Calculated properties

- Na₂HgSnSe₃S (space group P1, triclinic): PBEsol volume 29.4 Å³/atom
- Al₄NAs₂P (space group P3m1, trigonal): PBEsol lowest optical phonon at the zone centre (negative if imaginary) 50.91 cm⁻¹
- MnO (space group Cmc21): r2SCAN highest zone-centre vibration of the computed cell 498.7 cm⁻¹, largest spin moment on one atom 4.079 μB; vs experiment: MnO (phase not stated): ordered moment 4.58 μB (for Mn, type-II antiferromagnetic phase)
- AlGeP (space group P3m1, trigonal): r2SCAN+SOC volume 21.4 Å³/atom